Task: estimate the PET-OMat-S (machine-learned potential) result for NbTa<sub>2</sub>Mo<sub>6</sub> in P-31m, trigonal.
Answer: Voigt–Reuss–Hill shear modulus 85.59 GPa, VRH Young's modulus 228.4 GPa, elastic stiffness coefficient c<sub>11</sub> 342.9 GPa, elastic stiffness coefficient c<sub>12</sub> 170.3 GPa, elastic stiffness coefficient c<sub>13</sub> 183.5 GPa and elastic stiffness coefficient c<sub>33</sub> 306.2 GPa

Task: estimate the r2SCAN meta-GGA result for Ti3Ir2NiZn3 in P-62m (on the lattice of Ti3Ir2NiAl3) (remark: doubtful: the average over energy may be far from the value at the Fermi level itself, and can even change the other way).
Answer: D(E) averaged from about 0.2 eV below to about 0.2 eV above E<sub>F</sub> 0.694 states/eV per atom

Q: What does PET-OMAD-S+D3(BJ) (machine-learned potential) give for Cd<sub>5</sub>S<sub>3</sub>Te<sub>2</sub> in I-4m2, tetragonal (uniaxial strain ∥ [001]: -1.5%)?
A: The lowest optical-branch frequency at the BZ center (negative for an imaginary mode) is 25.61 cm⁻¹.

Task: estimate the HSE06 hybrid DFT result for Mg<sub>3</sub>ZnSeTe<sub>3</sub> in Pm, monoclinic.
Answer: calculated E<sub>g</sub> 2.36 eV

Task: estimate the DFT-LDA result for Rh<sub>2</sub>CuSn in Fm-3m, cubic (lattice parameters set to Rh<sub>2</sub>CuGe values).
Answer: D(E) averaged from about 0.2 eV below to about 0.2 eV above E<sub>F</sub> 0.335 states/eV per atom and Fermi velocity averaged over the Fermi surface 5.838 10⁵ m/s

Task: estimate the SevenNet-0 (machine-learned potential) result for Cs2AuBr in R-3m (remark: without LO-TO splitting).
Answer: ω<sub>max</sub>(Γ) 59 cm⁻¹

Task: estimate the MACE-MPA-0 (machine-learned potential) result for CaTiCu<sub>2</sub> in P4/mmm, tetragonal.
Answer: Voigt–Reuss–Hill shear modulus 32.74 GPa, VRH Young's modulus 84.34 GPa, elastic stiffness coefficient c<sub>11</sub> 103.2 GPa, elastic stiffness coefficient c<sub>12</sub> 52.48 GPa, elastic stiffness coefficient c<sub>13</sub> 41.49 GPa and elastic stiffness coefficient c<sub>33</sub> 119.7 GPa

Q: What does PET-OMat-S (machine-learned potential) give for Ti<sub>2</sub>Pd<sub>2</sub>Au<sub>2</sub>InAl in P-4m2, tetragonal?
A: The V/N is 16.8 Å3/atom.

Task: estimate the DFT-LDA result for Sc2NbSi2 in P4/mbm.
Answer: ΔH<sub>f</sub> -0.74 eV/atom

Q: What does PBEsol+DMFT give for VAu<sub>5</sub> in P2/m, monoclinic (ε<sub>biax</sub> = +1.5% in the (001) plane)?
A: The long-time d-shell moment in the paramagnet (maximum over sites) is 3.161 μ_B and the largest instantaneous d-shell moment m<sub>inst</sub> is 3.358 μ_B.

Task: estimate the HISS result for LaCu<sub>2</sub>SnGe in I4mm, tetragonal.
Answer: D(E) averaged from about 0.2 eV below to about 0.2 eV above E<sub>F</sub> 0.212 states/eV per atom

Q: What does SG4 give for CsYO<sub>2</sub> in R-3m, rhombohedral (remark: without LO-TO splitting)?
A: The ω<sub>max</sub>(Γ) is 457 cm⁻¹.

Q: What does r2SCAN meta-GGA give for CdZnSnSe4 in I-4 (+1% biaxial strain in the (001) plane)?
A: The strain component in the direction normal to (001) is -1.113 %.

Q: What does r2SCAN meta-GGA give for W<sub>5</sub>Nb<sub>4</sub> in C2/m, monoclinic?
A: The D(E) averaged from about 0.2 eV below to about 0.2 eV above E<sub>F</sub> is 0.533 states/eV per atom.

Q: What does SOGGA11 give for Y3Zn2CdIn6 in C2/m (-1% uniaxial strain along [010])?
A: The calculated E<sub>g</sub> is 0.00 eV.

Task: estimate the DFT (PBEsol) result for K<sub>2</sub>I<sub>3</sub>Cl in P-1, triclinic (remark: doubtful).
Answer: electron effective mass 0.62 m₀

Q: What does HSE06+D3(BJ) give for silicon diselenide in P-3m1, trigonal?
A: The calculated lowest direct bandgap is 1.923 eV.

Q: What does DFT-LDA give for Ni<sub>2</sub>CuIn in P4/mmm, tetragonal?
A: The θ<sub>D</sub> from elastic constants is 397.0 K.

Q: What does DFT-LDA give for Sn2CdS2Se in P3m1?
A: The V/N is 22.7 Å3/atom.

Task: estimate the HSE06 hybrid DFT result for ScZrRhCu in F-43m (at 3 GPa).
Answer: D(E) averaged from about 0.2 eV below to about 0.2 eV above E<sub>F</sub> 0.567 states/eV per atom and Fermi velocity averaged over the Fermi surface 4.874 10⁵ m/s

Q: What does r2SCAN meta-GGA give for MoIr3 in P63/mmc (+0.75% biaxial strain in the (0001) plane)?
A: The strain component in the direction normal to (0001) is -0.472 %.

Task: estimate the mBEEF result for CdAlSbTe in R3m, rhombohedral.
Answer: V/N 32.0 Å3/atom

Task: estimate the DFT-LDA result for Co<sub>3</sub>NiGa<sub>4</sub>Ge<sub>4</sub> in I-42m, tetragonal (remark: not the ground state).
Answer: D(E) averaged from about 0.4 eV below to about 0.4 eV above E<sub>F</sub> 0.587 states/eV per atom, spin polarization near E<sub>F</sub> -2.02 % and maximum atom-resolved spin moment 0.321 μ_B

Task: estimate the r2SCAN meta-GGA result for Mg<sub>2</sub>PbSnSe<sub>4</sub> in Pmm2, orthorhombic.
Answer: electron effective mass 0.21 m₀

Q: What does DFT-LDA give for W<sub>2</sub>SiC in Imm2, orthorhombic?
A: The calculated E<sub>g</sub> is 0.00 eV.

Q: What does DFT (PBEsol) give for KCd<sub>4</sub>Sb<sub>3</sub> in P4/mmm, tetragonal?
A: The elastic stiffness coefficient c<sub>44</sub> is 1.52 GPa, the ν<sub>H</sub> is 0.409, the aggregate compressional wave velocity V<sub>P</sub> is 2.315 km s⁻¹, the transverse wave speed c<sub>T</sub> in a polycrystalline solid is 0.910 km s⁻¹ and the θ<sub>D</sub> from elastic constants is 99.13 K.

Q: What does r2SCAN meta-GGA give for Mg<sub>5</sub>Se<sub>2</sub>Te<sub>3</sub> in I-4m2, tetragonal (remark: without LO-TO splitting)?
A: The ω<sub>max</sub>(Γ) is 303 cm⁻¹.

Task: estimate the r2SCAN meta-GGA result for W<sub>2</sub>TiSiC<sub>4</sub> in P3m1, trigonal (ε<sub>biax</sub> = +2% in the (0001) plane).
Answer: a 3.267 Å, unit-cell parameter c 10.81 Å, crystallographic density D<sub>x</sub> 8.174 g/cm3, average nearest-neighbor distance ⟨d<sub>NN</sub>⟩ 1.963 Å, shortest center-to-vertex distance in the W coordination polyhedron 1.963 Å and maximum first-shell W–neighbour separation r<sub>max</sub> 2.069 Å

Task: estimate the DFT (PBEsol) result for BaCdPt2Ga in I-4m2 (remark: doubtful: it relaxed to a cell whose proportions differ from the given one's by over 8%).
Answer: B<sub>0</sub> 89 GPa

Task: estimate the SevenNet-l3i5+D3(BJ) (machine-learned potential) result for Rb<sub>2</sub>H<sub>2</sub>Te in C2/c, monoclinic.
Answer: ΔH<sub>f</sub> -0.57 eV/atom

Task: estimate the r2SCAN meta-GGA result for Li<sub>2</sub>AlGaS<sub>3</sub>Se in P1, triclinic.
Answer: average distance between Al and its 4 nearest neighbours 2.293 Å

Q: What does DFT (PBEsol) give for Lu<sub>2</sub>AlGaW<sub>2</sub>O<sub>12</sub> in P-3, trigonal?
A: The lowest optical-branch frequency at the BZ center (negative for an imaginary mode) is 100.5 cm⁻¹, the mean electronic dielectric constant ε<sub>∞</sub> is 4.700, the n<sub>∞</sub> (orientational average) is 2.168 and the n<sub>e</sub> − n<sub>o</sub> is -0.063.